DFT results

In8As7Sb (I-42m), neutral As vacancy (site 2 of 3), relative to the pure elements, supercell of 32 atoms; DFT-r2SCAN; energy of formation 2.9 eV
Ga7AlAs8 (Cm), neutral As antisite on the Ga site (site 3 of 7), relative to the pure elements, supercell of 48 atoms; DFT-r2SCAN (remark: doubtful: it includes the strain energy of another functional's geometry); energy of formation 2.5 eV
Ti5Ru6Zn (Immm), neutral Zn antisite on the Ti site (site 1 of 3), relative to the pure elements, supercell of 24 atoms; DFT-HSE06 (remark: doubtful: it includes the strain energy of another functional's geometry); energy of formation 2.2 eV
GeSi11 (C222), neutral Si vacancy (site 1 of 5), Ge-rich environment, 24 atoms per supercell; DFT-HSE06 (remark: doubtful: it includes the strain energy of another functional's geometry); energy of formation 4.0 eV
Cs3Ag3P2 (R-3m), neutral Cs vacancy (14-fold site), relative to the pure elements, supercell of 32 atoms; DFT-HSE06 (remark: doubtful: it includes the strain energy of another functional's geometry); energy of formation 1.9 eV
Sn2F3Cl (P213), neutral Sn vacancy (site 1 of 2), 24-atom cell, from the pure elements; DFT (LDA) (remark: doubtful: it includes the strain energy of another functional's geometry); energy of formation 2.5 eV
Pt5SnP (P4/mmm), neutral Pt vacancy (11-fold site), 28-atom cell, from the pure elements; DFT-HSE06 (remark: doubtful: it includes the strain energy of another functional's geometry); energy of formation 0.9 eV
CsBe2I5 (C2), neutral Cs vacancy, relative to the pure elements, supercell of 32 atoms; DFT-PBEsol; energy of formation 4.3 eV
Mg5Zn4Al4 (P-1), neutral Zn antisite on the Mg site (4-fold site), relative to the pure elements, supercell of 26 atoms; SOGGA (remark: doubtful: it includes the strain energy of another functional's geometry); energy of formation 0.1 eV
Mg3Cd2ZnSe6 (P3m1), neutral Cd vacancy (site 1 of 2), relative to the pure elements, supercell of 48 atoms; DFT-r2SCAN (remark: doubtful); energy of formation 3.8 eV
La3InSn3 (P-1), neutral La vacancy (8-fold site), relative to the pure elements, supercell of 28 atoms; DFT-r2SCAN; energy of formation 2.9 eV
SrCaPd4In2 (P-6m2), neutral Pd vacancy (11-fold site), relative to the pure elements, supercell of 32 atoms; SevenNet-l3i5 (machine-learned potential); energy of formation 1.0 eV
Li4OsH6 (R-3c), neutral Os vacancy, 44-atom cell, from the pure elements; vdW-DF2 (remark: doubtful: it includes the strain energy of another functional's geometry); energy of formation 3.8 eV
Ba2Pd6AuB (R-3m), neutral B vacancy, relative to the pure elements, supercell of 40 atoms; DFT-PBEsol (remark: doubtful); energy of formation 1.8 eV
CaSb2F12, neutral F vacancy (site 1 of 6) in a sheet, relative to the pure elements, supercell of 30 atoms; SOGGA (remark: doubtful: it includes the strain energy of another functional's geometry); energy of formation 3.7 eV
NaAu3HfTe4 (P-43m), neutral Hf antisite on the Na site, relative to the pure elements, supercell of 36 atoms; SCAN+rVV10 (remark: doubtful: it includes the strain energy of another functional's geometry); energy of formation 3.9 eV
InAl3N4 (Amm2), neutral Al interstitial, relative to the pure elements, supercell of 32 atoms; DFT-PBEsol; energy of formation 5.5 eV
In3Al5N7P (P3m1), neutral In antisite on the Al site (site 5 of 5), relative to the pure elements, supercell of 48 atoms; mBEEF (remark: doubtful: it includes the strain energy of another functional's geometry); energy of formation 2.0 eV
Al4PSb3 (R3m), neutral Sb vacancy (site 3 of 3), 32-atom cell, from the pure elements; DFT-r2SCAN; energy of formation 3.9 eV
Si2CGe (Pmc21), neutral Ge antisite on the Si site (site 3 of 4), relative to the pure elements, supercell of 32 atoms; DFT-HSE06 (remark: doubtful: it includes the strain energy of another functional's geometry); energy of formation 0.4 eV
W2RuPt (I4/mmm), neutral Pt antisite on the W site, relative to the pure elements, supercell of 32 atoms; DFT-r2SCAN; energy of formation 0.1 eV
Be17Hf2 (R-3m), neutral Be vacancy (10-fold site), Be-rich environment, 38 atoms per supercell; DFT-r2SCAN; energy of formation 2.1 eV
MgCu2In (P63/mmc), neutral Cu vacancy, relative to the pure elements, supercell of 32 atoms; DFT-PBEsol; energy of formation 0.6 eV
CaLa2Zn (P4/mmm), neutral La interstitial, 32-atom cell, from the pure elements; DFT-PBEsol (remark: doubtful); energy of formation 1.5 eV
Ga7P2AsSb4 (R3m), neutral P vacancy (site 2 of 2), relative to the pure elements, supercell of 42 atoms; DFT (LDA) (remark: doubtful: it includes the strain energy of another functional's geometry); energy of formation 2.4 eV
GaAl7N8 (Fmm2), neutral N vacancy (site 2 of 5), 64-atom cell, from the pure elements; DFT-HSE06; energy of formation 4.8 eV
Al6PAs3Sb2 (Pm), neutral Sb vacancy (site 1 of 2), 24-atom cell, from the pure elements; SCAN (remark: doubtful: it includes the strain energy of another functional's geometry); energy of formation 3.6 eV
Co3In7 (Im-3m), neutral In vacancy (4-fold site), In-rich environment, 40 atoms per supercell; r²SCAN+rVV10; energy of formation 1.9 eV
Hf8C4N3 (C2/m), neutral N-on-C antisite (site 2 of 3), 30-atom cell, from the pure elements; MACE-MPA-0 (machine-learned potential); energy of formation -1.6 eV
SrP4 (P21/c), neutral P vacancy (3-fold site), P-rich environment, 30 atoms per supercell; DFT-HSE06 (remark: doubtful: it includes the strain energy of another functional's geometry); energy of formation 1.6 eV
Mg2IrAl3 (R-3m), neutral H interstitial defect, relative to the pure elements, supercell of 24 atoms; DFT-r2SCAN; energy of formation 0.4 eV
Hf5AlSn2 (C2/c), neutral Hf vacancy (15-fold site), relative to the pure elements, supercell of 32 atoms; r²SCAN+SOC (remark: doubtful: it includes the strain energy of another functional's geometry); energy of formation 2.7 eV